DFT results

1. interstitial O defect at the 180° domain wall lying on (100) in the polar Pca21 phase of HfO2, reversed tetragonal distortion with in-register polar layers, q = -2, site (0, 0, 0.5) of the nonpolar parent cell, 51 Å² of wall per defect, wall motion via oxygen crossing the cation plane: r²SCAN on r²SCAN+rVV10 geometries (remark: not checked against measurements) barrier for the same area of wall without the defect 0.090 eV
2. Na_Zn at the 180° (21-30) domain wall in wurtzite ZnO, IDB* model, kink interval 2½ cells, step mechanism: kink motion, charge: -1, wall area per defect: 89 Å²: r²SCAN on r²SCAN+rVV10 geometries (remark: not checked against measurements) barrier for the same area of wall without the defect 0.486 eV